When SiMe3(NMe2) adsorbed on α-cristobalite SiO2(101) with 4.9 Si-CH3 per nm² (molecularly adsorbed at 0.61 per nm²) is calculated with RPBE-D3//r²SCAN+rVV10 (remark: not checked against measurements), the adsorption energy (negative if bound) is -0.48 eV.
We ran rev-vdW-DF2//r²SCAN+rVV10 on HCl adsorbed on GaN(0001), with H on three in four of the top Ga atoms (molecularly adsorbed at 0.95 per nm²) (remark: not checked against measurements; the slab has an unscreened polarization field; at best metastable, as a reacted form is lower in r2SCAN+rVV10) and found that its adsorption energy (negative if bound) is -0.13 eV.
When C2H6 adsorbed on Al-terminated RuAl(100) is calculated with rev-vdW-DF2 (remark: this method missed its lab check), the adsorption energy (negative if bound) is -0.20 eV and the formation energy (against CH4(g) and H2(g)) is 0.51 eV.
When atomic F adsorbed on bare hexagonal La2O3(0001) (coverage of 0.83 × 10¹⁴ cm⁻²) is calculated with ωB97M-V//r²SCAN+rVV10 (remark: not checked against measurements), the adsorption energy (negative if bound) is -2.56 eV and the adsorption energy (against half a free F2 molecule) is -1.74 eV.
When Rh(acac)(cod) adsorbed on Rh(211) precovered with 11.2 H per nm² (1.78 nm² cell, acac: acetylacetonate, cod: 1,5-cyclooctadiene) is calculated with rev-vdW-DF2 (remark: this method missed its lab check on clean surfaces), the adsorption energy (negative if bound) is -2.04 eV and the change in adsorption energy from the clean surface (positive if weaker) is 0.90 eV.
We ran RPBE-D3//r²SCAN+rVV10 on SiMe3(NMe2) adsorbed on Si0.5Ge0.5(100)-(2×1), with one Cl on each dimer atom (molecularly adsorbed at 0.82 per nm²) (remark: not checked against measurements; one random arrangement of the alloy) and found that its adsorption energy (negative if bound) is -0.45 eV.
When atomic Cl adsorbed on fluorinated bixbyite In2O3(111), with 3.4 bridging F per nm² (coverage of 0.56 × 10¹⁴ cm⁻²) is calculated with RPBE-D3//r²SCAN+rVV10 (remark: not checked against measurements; the gap nearly closes, so it's sensitive to the cell and method), the adsorption energy (negative if bound) is -1.17 eV and the adsorption energy (against half a free Cl2 molecule) is 0.12 eV.
We ran RPBE//rev-vdW-DF2 on MoO<sub>2</sub>Cl<sub>2</sub> adsorbed on Mo(321) with a precoverage of 7.2 CH<sub>3</sub> nm⁻² (periodic surface cell of 1.11 square nanometres) (remark: the same calculation in rev-vdW-DF2 missed its lab check on clean surfaces; the layer rearranges into a higher form than its reference, and a lower one may exist; the search may have missed a lower arrangement of the layer) and found that its adsorption energy (negative if bound) is -0.94 eV.
We ran HSE06-D3//r²SCAN+rVV10 on adsorbed MoCl<sub>5</sub> on amorphous Al<sub>2</sub>O<sub>3</sub> at an OH coverage of 7.2 groups per nm² (molecularly adsorbed at 0.90 per nm²) (remark: not checked against measurements; one small patch, and a learned potential made the glass; the surface is metastable, as it has a lower form) and found that its adsorption energy (negative if bound) is -2.05 eV.
We ran optB88-vdW//rev-vdW-DF2 on SiH<sub>2</sub>Cl<sub>2</sub> on Si-terminated NbSi<sub>2</sub>(10-12) (remark: the same calculation in rev-vdW-DF2 missed its lab check; some starts fell apart, so it may be short-lived) and found that its adsorption energy (negative if bound) is -0.79 eV and its formation energy (against HCl(g), SiH4(g) and H2(g)) is -2.43 eV.
When adsorbed Si<sub>2</sub>H<sub>6</sub> on the Si-terminated (111) surface of CoSi<sub>2</sub> at a preadsorbed Si coverage of 16.1 atoms nm⁻² (periodic surface cell of 1.12 square nanometres) is calculated with optB88-vdW//rev-vdW-DF2 (remark: the same calculation in rev-vdW-DF2 missed its lab check on clean surfaces), the adsorption energy (negative if bound) is -0.42 eV and the change in adsorption energy from the clean surface (positive if weaker) is 0.01 eV.
When atomic N adsorbed on fluorinated wurtzite ZnO(10-10), with 11.9 F per nm² (coverage of 0.75 × 10¹⁴ cm⁻²) is calculated with HSE06-D3//r²SCAN+rVV10 (remark: not checked against measurements; the surface is metastable, as it has a lower form; a bond of the surface opens), the adsorption energy (negative if bound) is -1.63 eV and the adsorption energy (against half a free N2 molecule) is 3.27 eV.
When adsorbed SF<sub>4</sub> on unpassivated Si(100) with a p(2×2) buckled-dimer reconstruction (molecularly adsorbed at 0.85 per nm²) is calculated with r²SCAN+rVV10 (remark: this method missed its lab check; at best metastable, as a reacted form is lower in r2SCAN+rVV10), the adsorption energy (negative if bound) is -0.82 eV.
When SiBr<sub>3</sub>N(CH<sub>3</sub>)<sub>2</sub>/MoSi<sub>2</sub>(10-11) (hexagonal phase, Si termination) is calculated with optB88-vdW//rev-vdW-DF2 (remark: the same calculation in rev-vdW-DF2 missed its lab check), the adsorption energy (negative if bound) is -0.88 eV and the formation energy (against CH4(g), NH3(g), SiH4(g), HBr(g) and H2(g)) is -1.95 eV.
We ran r²SCAN+rVV10 on GeH<sub>4</sub> on clean NiAl(110) (molecularly adsorbed at 1.08 per nm²) (remark: this method missed its lab check; at best metastable, as a reacted form is lower in r2SCAN+rVV10) and found that its adsorption energy (negative if bound) is -0.21 eV.
When N<sub>2</sub>O on Pt(111) is calculated with r²SCAN+rVV10//rev-vdW-DF2 (remark: the same calculation in rev-vdW-DF2 missed its lab check), the adsorption energy (negative if bound) is -0.32 eV and the formation energy (against NH3(g), H2O(g) and H2(g)) is 4.56 eV.